{"formula": "HfTi₄C₅", "sg": "C2/m", "case": "neutral titanium vacancy (site 2 of 2), 30-atom supercell, referenced to the pure elements", "xc": "HSE06", "remark": "doubtful: it includes the strain energy of another functional's geometry", "formation energy [eV]": 10.30}
{"formula": "thortveitite-type Ca₂As₂O₇", "case": "substitutional phosphorus impurity at the arsenic site, substitution level 1/6", "xc": "r2SCAN", "theoretical largest energy gap near the Fermi level [eV]": 4.527, "theoretical occupied-unoccupied gap [eV]": 4.527}
{"formula": "LaZrTaN₃", "sg": "P2₁/m", "case": "neutral lanthanum vacancy, 24-atom supercell, referenced to the pure elements", "xc": "HSE06", "remark": "doubtful: it includes the strain energy of another functional's geometry", "formation energy [eV]": 3.76}
{"formula": "Ca₃Ni₆Cu₂Al", "sg": "C2/m", "case": "neutral calcium vacancy (16-fold site), 36-site supercell", "xc": "BEEF-vdW", "electronic DOS in a window of about ±0.4 eV centered on the Fermi energy [states/eV per atom]": 0.671}
{"formula": "ZrTi₅", "sg": "P6̄2m", "case": "(101̄0) surface plane, 4.4 Å thick film", "xc": "r2SCAN", "surface energy σ [J/m2]": 2.09}
{"formula": "RuRh₂Pd", "sg": "P4/mmm", "case": "(110) surface plane, 3.8 Å thick film", "xc": "r2SCAN", "average nearest-neighbour interatomic distance [Å]": 2.539, "height difference between the highest and lowest nuclei in the film [Å]": 1.975, "minimum distance between any two atoms [Å]": 2.426}
{"formula": "Zr2VAuN", "sg": "P4/mmm", "xc": "SOGGA", "electronic DOS in a window of about ±0.4 eV centered on the Fermi energy [states/eV per atom]": 0.736}
{"formula": "Zr₄Zn₂InGa", "sg": "Cmmm", "xc": "SOGGA", "electronic DOS in a window of about ±0.4 eV centered on the Fermi energy [states/eV per atom]": 0.708}
{"formula": "Zr₆NiCl₁₅", "sg": "Im3̄m", "case": "substitutional sulfur impurity at the chlorine site (site 1 of 2), substitution level 1/30", "xc": "BEEF-vdW", "electronic DOS in a window of about ±0.4 eV centered on the Fermi energy [states/eV per atom]": 0.319}
{"formula": "Ba₃CaPd₂O₆", "sg": "C2", "xc": "r2SCAN", "remark": "doubtful", "hole conductivity effective mass (directional harmonic mean) [m_e]": 2.095}
{"formula": "Sc₃Mo₄", "sg": "I4/mmm", "xc": "PBEsol", "formation enthalpy [eV/atom]": 0.01}
{"formula": "BaCo₂Ge₂", "sg": "I4/mmm", "case": "(100) surface plane, 9.9 Å thick film", "xc": "r2SCAN", "remark": "doubtful: it includes the strain energy of another functional's geometry", "surface energy σ [J/m2]": 1.38}
{"formula": "NiB", "sg": "Cmcm", "case": "Br substituting for B, 1 in 12", "xc": "HSE06", "electronic DOS in a window of about ±0.4 eV centered on the Fermi energy [states/eV per atom]": 0.241}
{"formula": "RbK₂P", "sg": "Fm3̄m", "case": "(110) surface plane, 16.8 Å thick film", "xc": "r²SCAN+SOC", "VBM depth below vacuum [eV]": 2.44}
{"formula": "Sr2CoAuN", "sg": "P4/mmm", "case": "neutral Co vacancy, 30-atom cell, from the pure elements", "xc": "r²SCAN+rVV10", "remark": "doubtful: it includes the strain energy of another functional's geometry", "formation energy [eV]": 0.66}
{"formula": "PtTe₂", "sg": "P3̄m1", "case": "substitutional chlorine impurity at the tellurium site, substitution level 1/18", "xc": "vdW-DF-cx", "electronic DOS in a window of about ±0.4 eV centered on the Fermi energy [states/eV per atom]": 0.409}
{"formula": "chalcopyrite AgInS₂", "case": "substitutional chromium impurity at the indium site, substitution level 1/10", "xc": "PBEsol", "total spin moment ms of the cell [μB]": 2.926, "highest spin moment of any atom [μB]": 2.517}
{"formula": "Pb₄CdSe₂STe₂", "sg": "Cm", "xc": "PBEsol", "formation enthalpy [eV/atom]": -0.44}
{"formula": "MgNbCo₂", "case": "film, in (110) orientation,, ca. 11 Å thick, outermost magnesium exchanged for gallium", "xc": "r2SCAN", "theoretical energy gap [eV]": 0.00}
{"formula": "In₂Al", "sg": "Fddd", "case": "neutral aluminum-on-indium antisite defect (13-fold site), 36-site supercell, μ_In at the In-rich limit", "xc": "PET-OMAD-S (machine-learned potential)", "formation energy [eV]": 0.08}
{"formula": "BeTl₂GeTe₄", "sg": "I4̄2m", "xc": "HSE06", "formation enthalpy [eV/atom]": -0.29}
{"formula": "SrPdMnGe2", "sg": "I-4m2", "xc": "PBEsol", "bulk modulus B0 [GPa]": 79}
{"formula": "Fe₅Sn", "sg": "P3̄m1", "case": "neutral tin-on-iron antisite defect (next to 12 Fe and 2 Sn), 36-site supercell", "xc": "PBEsol+DMFT", "largest lasting magnetic moment of any d shell in the paramagnetic regime [μB]": 2.268, "largest instantaneous d-shell magnetic moment [μB]": 2.572}
{"formula": "NbCoGe", "sg": "Pnma", "case": "(010) surface plane, 3.7 Å thick film", "xc": "PBEsol", "electronic DOS in a window of about ±0.2 eV centered on the Fermi energy [states/eV per atom]": 1.035}
{"formula": "NaMg₂AlS₄", "sg": "I4̄2m", "case": "(100) surface plane, 6.0 Å thick film", "xc": "PET-MAD-S 1.6 (machine-learned potential)", "surface energy σ [J/m2]": 0.79}
{"formula": "V₄Cr₅", "sg": "I4/mmm", "xc": "PBEsol+DMFT", "theoretical energy gap [eV]": 0.00}
{"formula": "HgZn₃SSe₃", "sg": "P1", "xc": "TPSSh", "theoretical largest energy gap near the Fermi level [eV]": 1.327, "theoretical occupied-unoccupied gap [eV]": 1.327}
{"formula": "Cu₂HgSnSSe₃", "sg": "Cm", "case": "substitutional bismuth impurity at the selenium site (site 1 of 2), substitution level 1/12", "xc": "PET-MAD-S 1.6 (machine-learned potential)", "substitution energy E_sub [eV]": 1.37}
{"formula": "LaScC", "sg": "Pmmn", "case": "(010) surface plane, 13.7 Å thick film", "xc": "PBEsol", "surface energy σ [J/m2]": 0.93}
{"formula": "Ni₁₂ZnSb₃", "sg": "P4/mmm", "case": "substitutional silver impurity at the nickel site (site 3 of 5), 8.33% Ag substitution", "xc": "r2SCAN", "electronic DOS in a window of about ±0.4 eV centered on the Fermi energy [states/eV per atom]": 0.748}
{"formula": "TaWSe₃Te", "sg": "Imm2", "case": "neutral selenium vacancy (site 2 of 3), 24-site supercell", "xc": "r²SCAN+SOC", "electronic DOS in a window of about ±0.4 eV centered on the Fermi energy [states/eV per atom]": 0.414}
{"formula": "BaSrCuGe", "sg": "R3m", "case": "(112̄0) surface plane, 10.8 Å thick film", "xc": "r2SCAN", "E_vac − EF [eV]": 2.66}